DFT results

## In$_{6}$TeS$_{5}$, two-dimensional (2D) nanosheet
HSE06@PBE results
calculated lowest direct band-gap energy E$_{dir}$: 2.800 eV